Computed values

| formula | symmetry | method | electron band mass [m_0] |
|---|---|---|---|
| InSeF | C2/m | rev-vdW-DF2 | 0.23 |